DFT results

Within DFT-r2SCAN, monoclinic ordered ScTa₀.₇₅Nb₀.₂₅O₄ [C2, #5] is found to have a median energy of optical excitations of 7.813 eV and an energy relative to the composition-weighted average of ScTaO₄ and ScNbO₄ in their Pnc2 forms of 0.485 meV atom⁻¹.
Si4AsN3O2 [P1] was studied in DFT-PBEsol, where its median energy of optical excitations equals 7.308 eV.
delafossite AgAlO₂ [R-3m, #166] was studied in DFT-r2SCAN, where its median energy of optical excitations equals 5.380 eV.
A Ca substitutional on Zn (CaZn) in wurtzite ZnO [P6₃mc, #186] (on 1 of 18 sublattice sites) was studied in DFT-PBEsol, where its median energy of optical excitations equals 6.701 eV.
Within DFT-HSE06, tetragonal LiGaSe₂ [I-42d, #122] is found to have a median energy of optical excitations of 6.801 eV.
Within DFT-r2SCAN, triclinic BeAg₂SiTeSe₃ [P1, #1] is found to have a median energy of optical excitations of 5.050 eV and an energy relative to the composition-weighted average of BeAg₂SiTe₄ and BeAg₂SiSe₄ in their I-4 forms of 10.55 meV atom⁻¹.